| Crystal | Case | Functional | Remark | Product-state length of the newly formed Mo–H bond [Å] |
|---|---|---|---|---|
| amorphous SiO2 with 4.1 OH per nm², carrying the product of O-H* + MoO2Br2 → O-MoO2Br* + HBr | reaction MoO2Br* + H2 → MoHO2* + HBr, 1.45 nm² periodic slab model | r2SCAN+rVV10 | one patch of a glass that a learned potential made; the reference surface relaxed to a lower form; the slab has a lower form | 1.72 |